H2 K1 O6 P2 V1 (Cmc21) was studied in r2SCAN+U, where its V magnetic moment equals 1.56 μB.

Within r2SCAN+U+rVV10, I8 Mn1 Rb6 (R-3) is found to have a Mn magnetic moment of 4.67 μB.